Simulation summary

Ga₂ZnV, thin (100)-oriented layer, about 9 Å thick, with Mo for the outermost V by DFT (PBEsol) -> avg. NN distance rNN 2.564 Å, out-of-plane distance between the outermost atoms 7.567 Å, distance from a substituent to the closest unsubstituted atom of the slab 2.522 Å